First-principles data

1. ordered Sn0.1Ge0.7Si0.2 [R3m]: PET-OMat-S (machine-learned potential) average volume per atom 24.3 Å³ per atom